DFT results

* magnesium mercury nitride Mg2HgN2 in I4/mmm: r²SCAN lowest optical-branch frequency at the BZ center (negative for an imaginary mode) 117.2 cm-1